Simulation summary

HfSi2 (hafnium disilicide) in Immm, #71 / GGA-PBE / D(E) averaged from about 0.2 eV below to about 0.2 eV above E_F: 0.561 states/eV per atom / Fermi-surface average of v_F: 5.836 10⁵ m/s
bcc vanadium / GGA-PBEsol / D(E) averaged from about 0.2 eV below to about 0.2 eV above E_F: 1.775 states/eV per atom / Fermi-surface average of v_F: 3.936 10⁵ m/s
ordered W2Si0.5Ge2.5 in Imm2, #44 / LDA (remark: doubtful) / D(E) averaged from about 0.2 eV below to about 0.2 eV above E_F: 0.636 states/eV per atom
Bi2Na3 in C2/c, #15, -2.4% uniaxial strain along [100] / LDA (remark: doubtful) / D(E) averaged from about 0.2 eV below to about 0.2 eV above E_F: 0.275 states/eV per atom
CoTiSi in P-62m, #189, -3% uniaxial strain along [1-100] / PW91 / D(E) averaged from about 0.2 eV below to about 0.2 eV above E_F: 0.689 states/eV per atom
PdCoNi2 in P-6m2, #187 / GGA-PBE (remark: doubtful) / D(E) averaged from about 0.2 eV below to about 0.2 eV above E_F: 1.290 states/eV per atom
ordered Hf0.5Ti0.5N in P4/nmm, #129 / GGA-PBE / D(E) averaged from about 0.2 eV below to about 0.2 eV above E_F: 0.398 states/eV per atom / Hill-averaged shear modulus G_H: 160.3 GPa / Young's modulus (Voigt–Reuss–Hill average): 396.7 GPa / second-order elastic constant C11: 472.8 GPa / second-order elastic constant C12: 205.4 GPa / second-order elastic constant C13: 104.5 GPa
HfWS2Te2 in P-6m2, #187, -1% biaxial strain in the (0001) plane / rev-vdW-DF2 / D(E) averaged from about 0.2 eV below to about 0.2 eV above E_F: 0.511 states/eV per atom
IrOsGe in P4/nmm, #129 / GGA-PBE / D(E) averaged from about 0.2 eV below to about 0.2 eV above E_F: 1.051 states/eV per atom
ordered GaTe0.5Se0.5 in P4/mmm, #123 / GGA-PBEsol (remark: doubtful) / D(E) averaged from about 0.2 eV below to about 0.2 eV above E_F: 0.439 states/eV per atom / Fermi-surface average of v_F: 8.266 10⁵ m/s
CuO (cupric oxide) in P42/mmc, #131, +3% biaxial strain in the (001) plane / LDA / D(E) averaged from about 0.2 eV below to about 0.2 eV above E_F: 0.519 states/eV per atom / Fermi-surface average of v_F: 3.198 10⁵ m/s / energy difference ΔE with respect to the unstrained lattice: 12.25 meV per atom / average in-plane stress (tensile positive): 6.111 GPa
TaGaSe4 in P2/m, #10 / GGA-PBE / D(E) averaged from about 0.2 eV below to about 0.2 eV above E_F: 0.292 states/eV per atom
rutile-type iridium oxide, +0.5% biaxial strain in the (110) plane / GGA-PBE / D(E) averaged from about 0.2 eV below to about 0.2 eV above E_F: 0.507 states/eV per atom / energy difference ΔE with respect to the unstrained lattice: 1.110 meV per atom / average in-plane stress (tensile positive): 3.249 GPa
Nb2WMo in Pmm2, at 16 GPa / GGA-PBE / D(E) averaged from about 0.2 eV below to about 0.2 eV above E_F: 0.556 states/eV per atom
Sn2Au in I4/mmm, #139, -3.6% biaxial strain in the (001) plane, other dimensions held / revPBE / D(E) averaged from about 0.2 eV below to about 0.2 eV above E_F: 0.323 states/eV per atom / Fermi-surface average of v_F: 10.52 10⁵ m/s
ordered Pt3Ga0.5Al0.5 in P4/mmm, #123, at 1.5 GPa / r²SCAN / D(E) averaged from about 0.2 eV below to about 0.2 eV above E_F: 0.617 states/eV per atom
WNb in Cmmm, #65, at 6 GPa / SCAN / D(E) averaged from about 0.2 eV below to about 0.2 eV above E_F: 0.574 states/eV per atom
Al4CuRu in P4/mmm, #123 / GGA-PBE / D(E) averaged from about 0.2 eV below to about 0.2 eV above E_F: 0.341 states/eV per atom
η-Sn4Au in Ccce, #68, -1.5% biaxial strain in the (001) plane / GGA-PBEsol / D(E) averaged from about 0.2 eV below to about 0.2 eV above E_F: 0.437 states/eV per atom / average in-plane stress (tensile positive): -1.670 GPa
Zn2Na in Fd-3m, #227, at 2.5 GPa / optB88-vdW (remark: doubtful) / D(E) averaged from about 0.2 eV below to about 0.2 eV above E_F: 0.299 states/eV per atom
Bi2GaTl in P4/mmm, #123, +1.6% uniaxial strain along [100] / GGA-PBE / D(E) averaged from about 0.2 eV below to about 0.2 eV above E_F: 0.474 states/eV per atom / uniaxial stress (tension positive): 0.058 GPa
Mo2Co in Fmmm, #69 / GGA-PBE / D(E) averaged from about 0.2 eV below to about 0.2 eV above E_F: 0.574 states/eV per atom / Fermi-surface average of v_F: 4.933 10⁵ m/s
WTi2N3 in Immm, #71 / AM05 / D(E) averaged from about 0.2 eV below to about 0.2 eV above E_F: 0.434 states/eV per atom
ZrTiN2 in P-6m2 / TPSS / D(E) averaged from about 0.2 eV below to about 0.2 eV above E_F: 0.289 states/eV per atom / Fermi-surface average of v_F: 4.169 10⁵ m/s
ZnAg3 in Cmmm, on the lattice of AuAg3 / GGA-PBEsol (remark: doubtful) / D(E) averaged from about 0.2 eV below to about 0.2 eV above E_F: 0.307 states/eV per atom / Fermi-surface average of v_F: 9.767 10⁵ m/s
NiCoSi in F-43m, #216, on the lattice of PtNiSi / rSCAN / D(E) averaged from about 0.2 eV below to about 0.2 eV above E_F: 1.098 states/eV per atom / Fermi-surface average of v_F: 2.925 10⁵ m/s / spin polarisation near the Fermi level: -60.92 % / largest atomic spin magnetic moment: 1.909 μ_B
NbOS, sheet, -2.4% biaxial strain in its plane / GGA-PBE / D(E) averaged from about 0.2 eV below to about 0.2 eV above E_F: 1.171 states/eV per atom / energy difference ΔE with respect to the unstrained lattice: 21.62 meV per atom / average in-plane stress (tensile positive): -5.255 N/m
SnCuNi2 in F-43m, #216 / AM05 / D(E) averaged from about 0.2 eV below to about 0.2 eV above E_F: 0.558 states/eV per atom / Fermi-surface average of v_F: 6.139 10⁵ m/s
ordered Hf0.6Zr0.4N in R-3m, #166, -2% biaxial strain in the (0001) plane / GGA-PBE / D(E) averaged from about 0.2 eV below to about 0.2 eV above E_F: 0.327 states/eV per atom / energy difference ΔE with respect to the unstrained lattice: 13.62 meV per atom / average in-plane stress (tensile positive): -9.360 GPa
PrKH2 in P-3m1, #164 / GGA-PBE / D(E) averaged from about 0.2 eV below to about 0.2 eV above E_F: 1.592 states/eV per atom / Fermi-surface average of v_F: 1.134 10⁵ m/s / spin polarisation near the Fermi level: 67.79 % / largest atomic spin magnetic moment: 2.305 μ_B
AlGa3Ni2La2 in Amm2, #38, -3% biaxial strain in the (010) plane / GGA-PBEsol / D(E) averaged from about 0.2 eV below to about 0.2 eV above E_F: 0.705 states/eV per atom / energy difference ΔE with respect to the unstrained lattice: 23.79 meV per atom / average in-plane stress (tensile positive): -6.681 GPa
MoW2 in P-3m1, #164, -1.5% biaxial strain in the (0001) plane / GGA-PBE / D(E) averaged from about 0.2 eV below to about 0.2 eV above E_F: 0.486 states/eV per atom / Fermi-surface average of v_F: 8.040 10⁵ m/s / average in-plane stress (tensile positive): -7.908 GPa